Ru3LaB2 (P6/mmm) / PBEsol / phonon contribution to the basal-plane electrical resistivity at room temperature 38.36 uOhm cm / phonon-limited electrical resistivity ρc at room temperature 23.05 uOhm cm / λep 0.595 / 300 K electron mean free path 3.721 nm